DFT results

At the B2GP-PLYP-D3(BJ)//ωB97X-D3(BJ) level, the gas-phase dissociative electron attachment e⁻ + Hf(NMe2)3(OiPr) → Hf(NMe2)2(OiPr) + NMe2⁻ (remark: not checked against measurements) shows a reaction threshold energy from thermochemistry at 0 K of 3.69 eV. At the r2SCAN (VASP) level, Te substituting for P at the (110) antiphase boundary in GaP (space group F-43m) (after in-plane sliding from the ideal configuration, defect charge +1, with respect to the same defect in the bulk) (remark: not checked against measurements; the reference site may not be converged) shows an E_site at d = 1.0 Å from the fault center (neighbors: 1 P, 3 Ga) of 0.282 eV, a site energy at 2.9 Å from the fault center with 4 Ga neighbors of 0.061 eV, a site energy at 4.8 Å from the fault center with 4 Ga neighbors of -0.012 eV and a site energy at 6.8 Å from the fault center with 4 Ga neighbors of 0.060 eV. At the RPBE on r2SCAN geometries level, an Ru atom occupying an Zr site in amorphous Zr41Si11N48 (average over sites) (remark: not checked against measurements; a learned potential made the glass; some hops don't start from their lowest state; some hops end in hardly any well; sites were chosen for an easy hop of the host's atom) shows a vacancy-mediated migration barrier into an adjacent Zr vacancy of 1.38 eV. At the hybrid DFT (HSE06) level, near-interfacial oxygen vacancy in the Al2O3/Al0.25Ga0.75N(0001) system (Al0.25Ga0.75N(0001)/a-Al2O3, Ga face, interface 1, 3.0 Å into a-Al2O3, site coordinated by 4 Al) (remark: one site in one model; shallow levels aren't counted; a lower structure may be missing) shows an energetically favoured charge state with EF at the top of the Al0.25Ga0.75N valence band of 2 e and a stable charge q at the Al0.25Ga0.75N conduction-band edge Fermi level position of 0.00 e. At the PBE0-D3(BJ) level, the gas-phase reaction ZnMe(NEt2) → ZnHMe + EtN=CHMe shows an absolute value of the TS imaginary frequency of 658 1/cm, a r‡(C···H), breaking of 1.620 Å, a r‡(Zn···N), breaking of 2.066 Å and an internuclear distance of the partially formed Zn-H bond in the activated complex of 1.682 Å. According to RPBE, Ir (space group Fm-3m) ((110) equi-biaxial tensile straining with free Poisson relaxation perpendicular to the plane) has an average biaxial true stress at 0.8% equibiaxial strain of 5.50 GPa, an average biaxial true stress at 2% equibiaxial strain of 13.0 GPa, an average biaxial true stress at 4% equibiaxial strain of 23.5 GPa and an average biaxial true stress at 6% equibiaxial strain of 31.6 GPa. According to ωB97X-D3(BJ), gaseous Mg(NHMe)2 (name: bis(methylamido)magnesium) has a Mg–N interatomic distance (central atom to ligand) of 1.893 Å and a θ_N-Mg-N of 179 degrees. At the HSE06+D3(BJ)//r2SCAN+rVV10 level, Pd_2 on monolayer h-BN (best structure from the search, no reaction with the substrate) (remark: the same calculation in r2SCAN+rVV10 missed its lab check) shows a per-atom dissociation energy of the supported cluster into isolated adatoms of 0.17 eV, an energy to remove one atom from the cluster as an isolated adatom of 0.35 eV and a binding energy per atom relative to free atoms (positive = bound) of 1.15 eV.